Within LAK on r2SCAN geometries, an In atom (neighbours O at 2.05, 2.15, 2.21, 2.23 and 2.56 Å; nearest metal Zn at 3.14 Å; 1.99 Å from the defect) with the most spin in its sphere at an O vacancy (charge +1; the missing O was bonded to 2 In and 1 Zn; nearest metals Zn at 1.9 Å, In at 2.0 Å, In at 2.0 Å, Ga at 3.3 Å and Zn at 3.6 Å) in a-InGaZnO4 cooled at a rate of 3 × 10¹² K/s (remark: not checked against measurements; a learned potential made the glass; the isotropic part lacks core polarization; this form is never the stable one in HSE06) is found to have an isotropic part of the ¹¹⁵In hyperfine tensor of 1342 MHz, a ¹¹⁵In hyperfine coupling tensor principal component (smallest in magnitude) of 1296 MHz, a ¹¹⁵In hyperfine coupling tensor principal component (intermediate in magnitude) of 1301 MHz and a principal value of A(¹¹⁵In) with the largest magnitude of 1428 MHz.
An In atom (neighbours O at 2.18, 2.19, 2.21, 2.24 and 2.26 Å; nearest metal Zn at 3.16 Å; 4.48 Å from the defect) at interstitial H (charge 0; as H on metal; nearest metals Zn at 1.8 Å, Zn at 1.8 Å, Zn at 1.8 Å, In at 2.9 Å and Zn at 3.3 Å) in amorphous multicomponent oxide with In, Ga and Zn cations in a mole ratio of 5:1:6 was studied in r2SCAN meta-GGA (remark: a learned potential made the glass; the structure isn't a minimum in HSE06; this method's Ga and In couplings were 30 to 70% too small in two measured radicals; the isotropic part lacks core polarization; this form is never the stable one in HSE06), where its isotropic part of the ¹¹⁵In hyperfine tensor equals -52.1 MHz, its ¹¹⁵In hyperfine coupling tensor principal component (smallest in magnitude) equals -49.9 MHz, its ¹¹⁵In hyperfine coupling tensor principal component (intermediate in magnitude) equals -53.0 MHz and its principal value of A(¹¹⁵In) with the largest magnitude equals -53.5 MHz.
An In atom (neighbours O at 2.01, 2.07, 2.09 and 2.10 Å; nearest metal Ga at 3.23 Å; 4.42 Å from the defect) at an O vacancy (charge +1; the missing O was bonded to 3 In and 1 Ga; nearest metals Ga at 1.7 Å, In at 1.9 Å, In at 2.4 Å, In at 3.2 Å and Ga at 3.4 Å) in amorphous In-Ga mixed oxide with a molar In-to-Ga ratio of 3:1 was studied in LAK on r2SCAN geometries (remark: not checked against measurements; a learned potential made the glass; it may ionize in a larger cell; the isotropic part lacks core polarization; this form is never the stable one in HSE06), where its isotropic part of the ¹¹⁵In hyperfine tensor equals 157 MHz, its ¹¹⁵In hyperfine coupling tensor principal component (smallest in magnitude) equals 152 MHz, its ¹¹⁵In hyperfine coupling tensor principal component (intermediate in magnitude) equals 153 MHz and its principal value of A(¹¹⁵In) with the largest magnitude equals 168 MHz.
An In atom (neighbours O at 2.09, 2.09, 2.10 and 2.19 Å; nearest metal In at 2.98 Å; 2.17 Å from the defect) at an O vacancy (charge +1; the missing O was bonded to 3 In and 1 Ga; nearest metals In at 2.0 Å, In at 2.2 Å, In at 2.3 Å, Ga at 2.9 Å and Zn at 3.2 Å) in amorphous multicomponent oxide with In, Ga and Zn cations in a mole ratio of 3:1:2 was studied in r2SCAN meta-GGA (remark: not checked against measurements; a learned potential made the glass; this method's Ga and In couplings were 30 to 70% too small in two measured radicals; the isotropic part lacks core polarization; this form is never the stable one in HSE06), where its isotropic part of the ¹¹⁵In hyperfine tensor equals 962 MHz, its ¹¹⁵In hyperfine coupling tensor principal component (smallest in magnitude) equals 905 MHz, its ¹¹⁵In hyperfine coupling tensor principal component (intermediate in magnitude) equals 910 MHz and its principal value of A(¹¹⁵In) with the largest magnitude equals 1071 MHz.